Relaxed structures from a DFT study of interstitial Ni at the perfect basal screw dislocation in GaN (P63mc)

They can include metastable forms and reference structures, such as a clean host or a free molecule. Learned potentials proposed many of the starting structures, and made any amorphous part.

The defect in the perfect supercell (Ga288N288Ni, charge +1, net moment 1 μB), relaxed in r2SCAN:
577
Lattice="16.5425 -15.5511 0 16.5425 15.5511 0 0 0 12.7345" pbc="T T T"
N 14.705 -11.007 0
N 20.218 -11.004 -0.001
Ga 12.863 -10.369 0
N 12.867 -8.418 0
N 18.38 -8.412 0
Ga 9.194 -7.784 0
Ga 14.703 -7.773 0
Ga 20.218 -7.771 -0.001
N 9.195 -5.829 -0.001
N 14.706 -5.823 0
N 20.218 -5.822 0
N 25.73 -5.825 0.001
Ga 12.868 -5.187 0
Ga 18.38 -5.183 0
Ga 23.892 -5.185 0
N 12.868 -3.235 -0.001
N 18.38 -3.232 0
N 23.892 -3.234 0
N 29.402 -3.237 0
Ga 14.707 -2.595 0
Ga 20.218 -2.594 0
Ga 25.728 -2.597 0.001
N 14.707 -0.643 0
N 20.218 -0.642 0
N 25.73 -0.644 0.001
N 31.242 -0.645 0.001
Ga 12.872 -0.005 -0.001
Ga 18.381 -0.004 0
Ga 23.891 -0.005 0.001
Ga 29.394 -0.005 0.001
N 12.866 1.948 -0.001
N 18.38 1.949 0
N 23.894 1.948 0
N 29.407 1.947 0.001
Ga 14.705 2.585 0
Ga 20.218 2.585 0
Ga 25.731 2.585 0.001
N 9.191 4.542 -0.001
N 14.702 4.538 0
N 20.218 4.539 0
N 25.735 4.538 0
Ga 12.865 5.177 0
Ga 18.38 5.173 0
Ga 23.896 5.173 0
N 12.862 7.13 0
N 18.379 7.128 -0.001
N 23.899 7.126 -0.001
Ga 9.191 7.775 0
Ga 12.859 10.358 0
Ni 2.824 -0.984 1.472
N 15.62 -13.601 1.594
Ga 17.444 -12.935 1.599
N 11.948 -11.011 1.592
N 17.46 -10.997 1.593
Ga 15.617 -10.36 1.592
Ga 21.14 -10.359 1.591
N 10.112 -8.42 1.592
N 15.623 -8.412 1.592
N 21.136 -8.412 1.592
Ga 11.948 -7.779 1.592
Ga 17.46 -7.771 1.592
Ga 22.976 -7.773 1.592
N 6.443 -5.839 1.591
N 11.95 -5.827 1.592
N 17.462 -5.822 1.592
N 22.974 -5.824 1.592
Ga 10.114 -5.192 1.591
Ga 15.624 -5.184 1.592
Ga 21.137 -5.183 1.592
Ga 26.648 -5.188 1.592
N 4.612 -3.266 1.593
N 10.113 -3.237 1.591
N 15.624 -3.233 1.592
N 21.136 -3.232 1.592
N 26.648 -3.235 1.592
Ga 6.445 -2.613 1.591
Ga 11.953 -2.597 1.591
Ga 17.462 -2.594 1.592
Ga 22.973 -2.595 1.592
Ga 28.483 -2.6 1.593
N 0.869 -0.655 1.624
N 6.494 -0.649 1.597
N 11.954 -0.644 1.591
N 17.462 -0.642 1.592
N 22.974 -0.643 1.592
N 28.485 -0.645 1.594
Ga 10.122 -0.004 1.591
Ga 15.626 -0.004 1.592
Ga 21.136 -0.004 1.592
Ga 26.644 -0.006 1.593
Ga 32.115 0.004 1.605
Ga 4.773 0.119 1.641
N 10.11 1.948 1.591
N 15.623 1.948 1.592
N 21.137 1.949 1.592
N 26.651 1.947 1.592
N 4.617 2.007 1.595
Ga 6.474 2.63 1.591
Ga 11.951 2.587 1.592
Ga 17.461 2.585 1.592
Ga 22.975 2.585 1.592
Ga 28.485 2.588 1.593
N 11.945 4.539 1.592
N 17.46 4.539 1.592
N 22.977 4.538 1.592
N 6.44 4.564 1.592
Ga 10.111 5.182 1.592
Ga 15.621 5.173 1.592
Ga 21.138 5.173 1.592
Ga 26.651 5.178 1.592
N 10.106 7.133 1.592
N 15.618 7.128 1.592
N 21.14 7.128 1.592
Ga 11.945 7.769 1.592
Ga 17.457 7.756 1.593
Ga 22.982 7.758 1.591
N 11.944 9.723 1.592
N 17.454 9.713 1.594
Ga 15.609 10.339 1.593
Ga 21.147 10.326 1.595
N 15.6 12.297 1.594
Ga 17.428 12.885 1.601
N 18.372 -13.561 3.198
Ga 14.694 -12.956 3.189
N 14.705 -11.007 3.185
N 20.217 -10.997 3.185
Ga 12.863 -10.369 3.184
Ga 18.378 -10.355 3.187
N 12.868 -8.418 3.184
N 18.38 -8.41 3.184
N 23.894 -8.411 3.185
Ga 9.193 -7.784 3.184
Ga 14.703 -7.774 3.184
Ga 20.218 -7.771 3.184
N 9.195 -5.829 3.184
N 14.706 -5.824 3.184
N 20.218 -5.822 3.184
N 25.73 -5.825 3.184
Ga 7.359 -5.197 3.184
Ga 12.868 -5.187 3.184
Ga 18.38 -5.183 3.184
Ga 23.892 -5.185 3.184
N 7.359 -3.238 3.185
N 12.869 -3.235 3.183
N 18.38 -3.232 3.183
N 23.892 -3.234 3.184
N 29.4 -3.238 3.186
Ga 3.684 -2.667 3.213
Ga 9.201 -2.602 3.185
Ga 14.707 -2.595 3.184
Ga 20.218 -2.594 3.184
Ga 25.728 -2.597 3.185
N 3.671 -0.656 3.238
N 9.21 -0.647 3.188
N 14.707 -0.643 3.184
N 20.218 -0.642 3.184
N 25.729 -0.644 3.184
N 31.231 -0.648 3.195
Ga 7.393 0 3.205
Ga 12.872 -0.005 3.184
Ga 18.381 -0.004 3.184
Ga 23.891 -0.005 3.184
Ga 29.389 -0.005 3.19
N 12.866 1.948 3.184
N 18.38 1.949 3.184
N 23.894 1.948 3.184
N 29.406 1.948 3.185
N 7.357 1.952 3.185
Ga 3.678 2.615 3.199
Ga 9.202 2.592 3.186
Ga 14.705 2.585 3.184
Ga 20.218 2.585 3.184
Ga 25.73 2.586 3.184
N 9.19 4.543 3.184
N 14.702 4.538 3.184
N 20.218 4.539 3.184
N 25.735 4.538 3.184
Ga 7.358 5.193 3.189
Ga 12.865 5.177 3.184
Ga 18.379 5.172 3.184
Ga 23.896 5.173 3.184
N 12.862 7.13 3.184
N 18.379 7.127 3.186
N 23.899 7.127 3.184
Ga 9.19 7.775 3.184
Ga 14.7 7.762 3.186
Ga 20.219 7.755 3.186
N 14.697 9.717 3.188
N 20.219 9.713 3.188
Ga 18.374 10.329 3.192
Ga 12.859 10.358 3.186
N 18.369 12.286 3.202
Ga 14.69 12.946 3.191
Ga 1.764 0.083 3.304
N 15.619 -13.601 4.779
Ga 17.444 -12.931 4.8
N 11.948 -11.011 4.776
N 17.458 -10.993 4.78
Ga 15.616 -10.36 4.778
Ga 21.14 -10.359 4.779
N 10.112 -8.42 4.776
N 15.623 -8.412 4.776
N 21.137 -8.412 4.776
Ga 11.949 -7.78 4.776
Ga 17.46 -7.771 4.777
Ga 22.975 -7.773 4.777
N 6.439 -5.835 4.775
N 11.951 -5.827 4.775
N 17.462 -5.822 4.776
N 22.974 -5.823 4.776
Ga 10.114 -5.192 4.776
Ga 15.624 -5.184 4.776
Ga 21.136 -5.183 4.776
Ga 26.647 -5.189 4.777
N 4.607 -3.255 4.791
N 10.114 -3.238 4.776
N 15.625 -3.233 4.775
N 21.136 -3.232 4.775
N 26.646 -3.236 4.777
Ga 6.443 -2.605 4.777
Ga 11.954 -2.598 4.776
Ga 17.462 -2.594 4.775
Ga 22.973 -2.595 4.776
Ga 28.481 -2.6 4.779
N 0.888 -0.651 4.818
N 6.435 -0.646 4.774
N 11.956 -0.645 4.777
N 17.463 -0.642 4.775
N 22.974 -0.643 4.775
N 28.481 -0.646 4.78
Ga 4.609 0.004 4.815
Ga 10.125 -0.005 4.781
Ga 15.626 -0.004 4.775
Ga 21.136 -0.005 4.775
Ga 26.642 -0.005 4.777
Ga 32.133 -0.002 4.793
N 4.595 1.95 4.777
N 10.112 1.948 4.777
N 15.623 1.948 4.776
N 21.137 1.948 4.775
N 26.649 1.947 4.776
Ga 6.44 2.595 4.777
Ga 11.952 2.587 4.777
Ga 17.461 2.585 4.776
Ga 22.974 2.585 4.776
Ga 28.484 2.588 4.777
N 6.432 4.544 4.775
N 11.946 4.54 4.776
N 17.46 4.538 4.776
N 22.977 4.538 4.776
Ga 10.111 5.181 4.777
Ga 15.621 5.173 4.776
Ga 21.138 5.172 4.776
Ga 26.651 5.178 4.776
N 10.106 7.132 4.776
N 15.619 7.127 4.777
N 21.14 7.127 4.777
Ga 11.944 7.769 4.777
Ga 17.457 7.757 4.78
Ga 22.98 7.761 4.776
N 11.942 9.722 4.777
N 17.454 9.712 4.783
Ga 21.144 10.338 4.783
Ga 15.616 10.353 4.779
N 15.615 12.311 4.779
Ga 17.451 12.938 4.787
N 18.379 -13.601 6.369
Ga 14.694 -12.959 6.372
N 14.703 -11.009 6.368
N 20.217 -11.006 6.367
Ga 12.863 -10.37 6.368
Ga 18.381 -10.357 6.372
N 12.868 -8.418 6.367
N 18.381 -8.411 6.368
N 23.892 -8.418 6.367
Ga 9.193 -7.784 6.367
Ga 14.703 -7.775 6.368
Ga 20.219 -7.771 6.368
N 9.194 -5.83 6.367
N 14.706 -5.824 6.367
N 20.218 -5.822 6.368
N 25.729 -5.827 6.368
Ga 7.358 -5.195 6.367
Ga 12.869 -5.188 6.367
Ga 18.381 -5.182 6.367
Ga 23.892 -5.185 6.368
N 7.358 -3.239 6.366
N 12.87 -3.236 6.367
N 18.38 -3.232 6.367
N 23.891 -3.234 6.368
N 29.402 -3.238 6.369
Ga 3.675 -2.607 6.372
Ga 9.198 -2.6 6.367
Ga 14.708 -2.595 6.367
Ga 20.218 -2.594 6.367
Ga 25.727 -2.597 6.368
N 3.67 -0.649 6.375
N 9.195 -0.645 6.366
N 14.709 -0.643 6.367
N 20.218 -0.642 6.367
N 25.727 -0.644 6.368
N 31.23 -0.647 6.377
Ga 1.833 -0.003 6.391
Ga 7.363 -0.006 6.37
Ga 12.874 -0.005 6.368
Ga 18.381 -0.005 6.367
Ga 23.889 -0.005 6.368
Ga 29.392 -0.005 6.372
N 7.352 1.947 6.366
N 12.867 1.948 6.368
N 18.38 1.948 6.367
N 23.893 1.948 6.367
N 29.404 1.948 6.369
Ga 3.674 2.597 6.372
Ga 9.194 2.589 6.367
Ga 14.706 2.586 6.368
Ga 20.218 2.584 6.367
Ga 25.729 2.586 6.367
N 9.188 4.54 6.367
N 14.702 4.539 6.368
N 20.218 4.537 6.367
N 25.734 4.539 6.367
Ga 7.353 5.183 6.368
Ga 12.866 5.177 6.368
Ga 18.38 5.172 6.368
Ga 23.895 5.175 6.367
N 12.863 7.13 6.368
N 18.38 7.126 6.369
N 23.898 7.128 6.367
Ga 9.188 7.772 6.368
Ga 14.7 7.766 6.369
Ga 20.218 7.759 6.369
N 14.699 9.721 6.37
N 20.216 9.715 6.369
Ga 12.86 10.358 6.369
Ga 18.378 10.351 6.37
N 18.38 12.31 6.372
Ga 14.693 12.948 6.372
N 15.621 -13.602 7.96
Ga 17.455 -12.955 7.958
N 11.947 -11.011 7.959
N 17.46 -11.006 7.959
Ga 15.62 -10.365 7.959
Ga 21.139 -10.364 7.959
N 10.112 -8.421 7.958
N 15.624 -8.415 7.959
N 21.137 -8.415 7.959
Ga 11.948 -7.78 7.959
Ga 17.46 -7.77 7.959
Ga 22.975 -7.776 7.959
N 6.435 -5.832 7.958
N 11.951 -5.828 7.958
N 17.462 -5.821 7.959
N 22.974 -5.825 7.959
Ga 10.115 -5.191 7.958
Ga 15.624 -5.184 7.959
Ga 21.137 -5.183 7.959
Ga 26.647 -5.189 7.96
N 4.599 -3.242 7.955
N 10.116 -3.238 7.957
N 15.625 -3.233 7.959
N 21.136 -3.232 7.959
N 26.646 -3.237 7.96
Ga 6.439 -2.604 7.957
Ga 11.954 -2.597 7.958
Ga 17.463 -2.594 7.959
Ga 22.973 -2.595 7.96
Ga 28.48 -2.6 7.96
N 0.907 -0.649 7.962
N 6.436 -0.647 7.957
N 11.953 -0.644 7.958
N 17.463 -0.642 7.959
N 22.974 -0.643 7.96
N 28.477 -0.646 7.96
Ga 4.603 -0.005 7.955
Ga 10.119 -0.005 7.957
Ga 15.627 -0.005 7.959
Ga 21.136 -0.005 7.959
Ga 26.64 -0.005 7.96
Ga 32.153 -0.004 7.96
N 4.595 1.948 7.958
N 10.11 1.947 7.958
N 15.623 1.948 7.959
N 21.137 1.948 7.959
N 26.648 1.947 7.959
Ga 6.436 2.591 7.958
Ga 11.95 2.587 7.958
Ga 17.461 2.584 7.959
Ga 22.974 2.584 7.959
Ga 28.482 2.589 7.959
N 6.432 4.541 7.959
N 11.945 4.54 7.959
N 17.46 4.537 7.959
N 22.977 4.537 7.959
Ga 10.109 5.18 7.959
Ga 15.622 5.175 7.959
Ga 21.139 5.172 7.958
Ga 26.65 5.178 7.959
N 10.106 7.131 7.959
N 15.621 7.13 7.96
N 21.14 7.126 7.958
Ga 11.944 7.769 7.96
Ga 17.459 7.763 7.959
Ga 22.978 7.764 7.958
N 11.942 9.722 7.96
N 17.458 9.72 7.96
Ga 15.618 10.355 7.96
Ga 21.14 10.352 7.957
N 15.619 12.312 7.961
Ga 17.455 12.945 7.961
Ga 14.692 -12.958 9.547
Ga 18.381 -10.355 9.545
N 18.381 -8.409 9.549
Ga 9.193 -7.784 9.55
Ga 14.703 -7.774 9.55
N 9.196 -5.83 9.549
Ga 7.36 -5.197 9.547
N 7.362 -3.241 9.544
Ga 3.677 -2.607 9.538
Ga 9.201 -2.601 9.547
N 3.673 -0.649 9.537
N 9.2 -0.646 9.547
N 31.227 -0.648 9.543
Ga 1.837 0 9.528
Ga 7.371 -0.005 9.54
Ga 12.872 -0.005 9.549
Ga 29.39 -0.005 9.547
N 7.354 1.948 9.549
N 12.867 1.948 9.55
Ga 3.676 2.598 9.545
Ga 9.195 2.589 9.549
Ga 7.354 5.184 9.549
Ga 23.896 5.174 9.55
N 18.379 7.125 9.549
N 23.898 7.127 9.548
Ga 20.217 7.756 9.547
N 20.215 9.71 9.543
Ga 18.379 10.351 9.55
Ga 14.693 12.947 9.549
N 18.379 -13.599 9.55
N 14.703 -11.008 9.55
N 20.217 -11.005 9.55
Ga 12.862 -10.369 9.55
N 12.867 -8.418 9.551
N 23.892 -8.417 9.551
Ga 20.219 -7.771 9.55
N 14.706 -5.824 9.55
N 20.218 -5.822 9.551
N 25.729 -5.827 9.552
Ga 12.869 -5.187 9.55
Ga 18.381 -5.183 9.551
Ga 23.892 -5.186 9.551
N 12.869 -3.235 9.55
N 18.38 -3.232 9.551
N 23.891 -3.234 9.551
N 29.402 -3.238 9.551
Ga 14.707 -2.595 9.551
Ga 20.218 -2.594 9.551
Ga 25.727 -2.597 9.552
N 14.707 -0.643 9.55
N 20.218 -0.642 9.551
N 25.728 -0.644 9.553
Ga 18.381 -0.004 9.551
Ga 23.89 -0.005 9.552
N 18.38 1.948 9.551
N 23.894 1.948 9.551
N 29.403 1.948 9.551
Ga 14.706 2.586 9.55
Ga 20.218 2.584 9.551
Ga 25.73 2.586 9.552
N 9.189 4.54 9.551
N 14.702 4.538 9.55
N 20.218 4.538 9.551
N 25.734 4.539 9.551
Ga 12.866 5.177 9.55
Ga 18.379 5.171 9.55
N 12.863 7.131 9.551
Ga 9.188 7.772 9.551
Ga 14.7 7.766 9.55
N 14.699 9.721 9.551
Ga 12.86 10.358 9.551
N 18.381 12.311 9.551
N 15.618 -13.599 11.141
Ga 17.439 -12.919 11.111
N 11.948 -11.011 11.143
N 17.457 -10.986 11.136
Ga 15.614 -10.357 11.141
Ga 21.14 -10.361 11.14
N 10.112 -8.42 11.142
N 15.622 -8.41 11.143
N 21.137 -8.414 11.142
Ga 11.948 -7.78 11.142
Ga 17.46 -7.772 11.142
Ga 22.975 -7.773 11.141
N 6.444 -5.84 11.14
N 11.951 -5.827 11.142
N 17.462 -5.823 11.143
N 22.974 -5.823 11.143
Ga 10.114 -5.192 11.141
Ga 15.624 -5.184 11.142
Ga 21.137 -5.183 11.143
Ga 26.647 -5.188 11.143
N 4.619 -3.273 11.105
N 10.114 -3.237 11.14
N 15.624 -3.233 11.143
N 21.136 -3.232 11.143
N 26.647 -3.236 11.143
Ga 6.45 -2.606 11.133
Ga 11.953 -2.598 11.142
Ga 17.462 -2.594 11.143
Ga 22.973 -2.595 11.143
Ga 28.482 -2.599 11.142
N 0.88 -0.649 11.1
N 6.453 -0.648 11.133
N 11.954 -0.645 11.141
N 17.462 -0.642 11.143
N 22.974 -0.643 11.144
N 28.484 -0.645 11.144
Ga 4.632 0.005 11.087
Ga 10.123 -0.005 11.137
Ga 15.626 -0.004 11.142
Ga 21.136 -0.005 11.143
Ga 26.644 -0.006 11.144
Ga 32.121 0 11.125
N 10.111 1.947 11.14
N 15.623 1.948 11.142
N 21.137 1.948 11.143
N 26.65 1.947 11.143
N 4.599 1.951 11.137
Ga 6.443 2.597 11.138
Ga 11.951 2.587 11.141
Ga 17.461 2.585 11.143
Ga 22.974 2.585 11.143
Ga 28.485 2.588 11.143
N 6.433 4.545 11.143
N 11.946 4.539 11.142
N 17.46 4.538 11.143
N 22.977 4.538 11.142
Ga 10.111 5.181 11.141
Ga 15.621 5.173 11.142
Ga 21.138 5.173 11.142
Ga 26.651 5.178 11.143
N 10.106 7.132 11.142
N 15.619 7.127 11.142
N 21.14 7.128 11.14
Ga 11.944 7.769 11.142
Ga 17.457 7.757 11.139
Ga 22.982 7.757 11.141
N 11.943 9.722 11.143
N 17.455 9.712 11.136
Ga 21.149 10.324 11.126
Ga 15.617 10.354 11.141
N 15.617 12.312 11.142
Ga 17.453 12.937 11.138
N 3.738 -0.692 12.636
Ga 1.698 0.121 12.612
N 18.365 -13.543 12.718
Ga 14.696 -12.956 12.733
Ga 18.379 -10.358 12.733
N 23.894 -8.411 12.733
Ga 7.358 -5.198 12.732
N 7.357 -3.238 12.731
Ga 3.707 -2.709 12.684
Ga 9.2 -2.602 12.732
N 9.207 -0.646 12.731
Ga 7.385 0 12.716
N 7.356 1.952 12.733
Ga 3.684 2.605 12.721
Ga 9.201 2.591 12.731
Ga 7.359 5.194 12.729
Ga 14.7 7.762 12.733
Ga 20.22 7.756 12.733
N 14.698 9.717 12.732
N 20.221 9.716 12.73
Ga 18.372 10.326 12.73
N 18.371 12.285 12.724
Ga 14.693 12.947 12.732
